ZrAgRbSeS2 in Cmcm was studied in r2SCAN meta-GGA, where its mass density equals 4.65 g/cc, its energy relative to competing phases equals 67 meV atom⁻¹ and its cohesive energy per atom equals 4.26 eV/atom. Within r2SCAN meta-GGA, FePtGa in P63/mmc is found to have a mass density of 12.44 g/cc, an energy relative to competing phases of 87 meV atom⁻¹, a cohesive energy per atom of 4.78 eV/atom and a D(E_F) of 0.54 per eV per atom. TiFeSr2O6 in P4/mmm was studied in r2SCANh, where its mass density equals 5.40 g/cc and its energy relative to competing phases equals 4 meV atom⁻¹. Within r2SCAN+rVV10, CaBaSi2N4 in Pbcm is found to have a mass density of 4.35 g/cc and a cohesive energy per atom of 5.57 eV/atom. Within r2SCAN meta-GGA, KNdTe2 in R-3m is found to have a mass density of 4.82 g/cc and an energy relative to competing phases of -145 meV atom⁻¹. FeBiBr4 in P4/nnc was studied in r2SCAN meta-GGA, where its mass density equals 4.74 g/cc, its energy relative to competing phases equals 43 meV atom⁻¹ and its cohesive energy per atom equals 2.74 eV/atom. Cd2Mn3O8 in C2/m was studied in r2SCAN+U, where its mass density equals 5.86 g/cc and its energy relative to competing phases equals -42 meV atom⁻¹. Cu9O10 in C2/m was studied in r2SCAN+U+rVV10, where its mass density equals 6.06 g/cc, its energy relative to competing phases equals 59 meV atom⁻¹ and its D(E_F) equals 0.11 per eV per atom. Within r2SCAN meta-GGA, BeSr3O4 in R-3c is found to have a mass density of 4.79 g/cc, an energy relative to competing phases of 5 meV atom⁻¹ and a cohesive energy per atom of 5.54 eV/atom. Sn3GeO8 in P-421m was studied in r2SCAN meta-GGA, where its mass density equals 6.77 g/cc, its energy relative to competing phases equals 25 meV atom⁻¹ and its cohesive energy per atom equals 4.82 eV/atom. Cs2Sc3MgIr8Al2Ge2 in I4/mmm was studied in r2SCAN+rVV10, where its mass density equals 10.48 g/cc, its cohesive energy per atom equals 5.80 eV/atom and its D(E_F) equals 0.349 per eV per atom. Cu4Zr3S8 in P4332 (no spin) was studied in r2SCAN+rVV10, where its mass density equals 4.44 g/cc, its cohesive energy per atom equals 5.11 eV/atom and its D(E_F) equals 0.044 per eV per atom. Mn2Si3O25P6 in R-3 was studied in r2SCAN+U, where its mass density equals 2.87 g/cc and its energy relative to competing phases equals -3 meV atom⁻¹. NdTlSe2 in R-3m was studied in r2SCANh, where its mass density equals 6.78 g/cc. YWPd6 in P4/mmm was studied in r2SCAN meta-GGA, where its mass density equals 11.81 g/cc, its energy relative to competing phases equals 107 meV atom⁻¹, its cohesive energy per atom equals 4.97 eV/atom and its D(E_F) equals 0.43 per eV per atom. Within r2SCAN meta-GGA, Sc3IrIn5 in P-62m is found to have a mass density of 7.57 g/cc, an energy relative to competing phases of 31 meV atom⁻¹, a cohesive energy per atom of 4.03 eV/atom and a D(E_F) of 0.38 per eV per atom. TaZr2N3 in I4/mmm was studied in r2SCAN meta-GGA, where its mass density equals 9.72 g/cc, its energy relative to competing phases equals 150 meV atom⁻¹, its cohesive energy per atom equals 7.22 eV/atom and its D(E_F) equals 0.35 per eV per atom. Ti2MnO5 in C2/c was studied in r2SCAN meta-GGA, where its mass density equals 4.40 g/cc, its energy relative to competing phases equals 33 meV atom⁻¹ and its cohesive energy per atom equals 6.33 eV/atom. Sn5RuSc10N in Cm was studied in r2SCAN meta-GGA, where its mass density equals 5.36 g/cc, its cohesive energy per atom equals 4.83 eV/atom and its D(E_F) equals 0.386 per eV per atom. LuB3C3 in P-62m was studied in r2SCAN meta-GGA, where its mass density equals 5.27 g/cc, its energy relative to competing phases equals 48 meV atom⁻¹ and its cohesive energy per atom equals 6.86 eV/atom. Rh6La7 in P63/m was studied in r2SCAN meta-GGA, where its mass density equals 7.59 g/cc, its energy relative to competing phases equals 4 meV atom⁻¹, its cohesive energy per atom equals 5.39 eV/atom and its D(E_F) equals 0.52 per eV per atom. Ga4MgGeP6 in C222 was studied in r2SCAN meta-GGA, where its mass density equals 3.73 g/cc, its energy relative to competing phases equals 25 meV atom⁻¹ and its cohesive energy per atom equals 3.57 eV/atom. MgS in P4 was studied in r2SCAN meta-GGA, where its mass density equals 2.58 g/cc, its energy relative to competing phases equals 41 meV atom⁻¹ and its cohesive energy per atom equals 3.97 eV/atom. When MgS (Fm-3m) is measured, the cohesive energy is 185 kcal/mol (six-coordinate structure). When MgS (cubic, Fm-3m) is measured, the density is 2.68 g/cm³ (298 K). Within r2SCAN+rVV10, ThCdBaTe4 in Ama2 is found to have a mass density of 6.28 g/cc, an energy relative to competing phases of 157 meV atom⁻¹ and a cohesive energy per atom of 4.07 eV/atom.